Simulation summary

Al2SeS (R3m) by DFT (LDA) → me* 0.44 m₀